Simulation summary

[r2SCAN+rVV10] polar orthorhombic (Pca21) Hf0.5Zr0.5O2 with Y on 6.25% of the cation sites and compensating vacancies on 1.56% of the O sites, clamped to the polar phase's (001) plane at +1% biaxial strain, in its own lowest orientation, one quasi-random Hf15Zr15Y2O63 cell: mean Bader charge of Y = 2.24 e, mean Bader charge of Hf = 2.73 e, mean Bader charge of Zr = 2.69 e, mean Bader charge of O = -1.36 e